Computed values

CaPtGeSi2 in I4mm, #107 by PET-OMat-S (machine-learned potential) => K_0 92 GPa
FePt4 in C2/m by optB86b-vdW => DOS within ~0.4 eV of E_F 1.123 states/eV per atom, DOS spin polarization near E_F -3.11 %, largest local magnetic moment (spin contribution) 2.870 Bohr magnetons